First-principles data

Task: estimate the r2SCAN result for Ag4Si4Sr3 (space group Immm, No. 71).
Answer: product of resistivity and electron mean free path along the least favourable axis 23.5 ×10⁻¹⁶ Ω m²

Task: estimate the r2SCAN result for Y2WIr3 (space group P63/mmc).
Answer: product of resistivity and electron mean free path along the least favourable axis 19.9 ×10⁻¹⁶ Ω m²